DFT results

transition state for N diffusion into Ni/Si-terminated NiSi(111), axes b < a < c, 1.3 N atoms/nm², between its most stable site up to 2.15 Å deep and that 2.15 to 4.3 Å deep by rev-vdW-DF2 (remark: a whole plane shifted sideways, so it may depend on the slab's size) -> vibrational frequency of N in the fixed host (lower of two modes across the path) 520 cm⁻¹, vibrational frequency of N in the fixed host (higher of two modes across the path) 659 cm⁻¹
subsurface interstitial N under the ferromagnetic Co(0001) surface, 2.1 N/nm², most stable site at a depth of 2.15–4.3 Å by rev-vdW-DF2 -> vibrational frequency of N in the fixed host (lowest of three modes) 572 cm⁻¹, vibrational frequency of N in the fixed host (middle of three modes) 574 cm⁻¹, vibrational frequency of N in the fixed host (highest of three modes) 576 cm⁻¹
subsurface nitrogen occupying an interstitial position in Pt(111), N coverage of 2.1 atoms/nm², most favorable site at most 2.15 Å beneath the surface by rev-vdW-DF2 -> vibrational frequency of N in the fixed host (lowest of three modes) 450 cm⁻¹, vibrational frequency of N in the fixed host (middle of three modes) 652 cm⁻¹, vibrational frequency of N in the fixed host (highest of three modes) 653 cm⁻¹
one additional N atom incorporated in an amorphous W₂N matrix, in one cell, at the most stable site, with nearby atoms W 2.09, W 2.09, W 2.09, W 2.14, W 2.19 Å away by r²SCAN (remark: a learned potential made the glass) -> vibrational frequency of N in the fixed host (lowest of three modes) 511 cm⁻¹, vibrational frequency of N in the fixed host (middle of three modes) 519 cm⁻¹, vibrational frequency of N in the fixed host (highest of three modes) 662 cm⁻¹
N/Cu(111), N coverage 2.0 atoms/nm², lowest-energy site by rev-vdW-DF2 -> vibrational frequency of N in the fixed host (lowest of three modes) 448 cm⁻¹, vibrational frequency of N in the fixed host (middle of three modes) 453 cm⁻¹, vibrational frequency of N in the fixed host (highest of three modes) 476 cm⁻¹
transition state for N diffusion into Rh(111), 10.6 N/nm² (6/cell), weakest-bound adatom, surface ↔ subsurface (≤ 2.15 Å deep), most stable site of each, rest on the surface by rev-vdW-DF2 (remark: the saddle leads to a state with a displaced host atom) -> vibrational frequency of N in the fixed host (lower of two modes across the path) 547 cm⁻¹, vibrational frequency of N in the fixed host (higher of two modes across the path) 751 cm⁻¹
atomic N on the Al-terminated θ-CuAl2(001) surface, least strongly bound atom of the N adlayer (9.6 nm⁻², 7 per cell), lowest-energy site, other adatoms remaining on the surface by rev-vdW-DF2 (remark: the layer reconstructs the surface, and other reconstructions may be lower; metastable, as a structure with another adatom moved lies lower) -> vibrational frequency of N in the fixed host (lowest of three modes) 389 cm⁻¹, vibrational frequency of N in the fixed host (middle of three modes) 453 cm⁻¹, vibrational frequency of N in the fixed host (highest of three modes) 626 cm⁻¹